We ran r2SCAN+U with independent particles and r2SCAN+U's gap on fresnoite-type V3K2O8 (gap: own, wavelength: 589, thickness: 100) and found that its abs. coeff. (589 nm) is 4.66 per μm, its theoretical maximum solar cell efficiency for a film 100 nm thick is 14.4 % and its IPA optical dielectric constant is 4.08.